{"formula": "c-Si", "case": "defect pair of substitutional Sn and a Fe interstitial, charge +1, spin 3/2, about C2v symmetry, nucleus: Si with 4 Si at 2.34 to 2.36 Å, 4.55 Å from the atom with the most spin, mean of 4 alike", "xc": "r2SCAN on HSE06 geometries", "remark": "the isotropic part lacks core polarization", "isotropic ²⁹Si hyperfine parameter A_iso [MHz]": -3.70, "A_dip(²⁹Si) (A∥ = A_iso + 2A_dip) [MHz]": -0.55}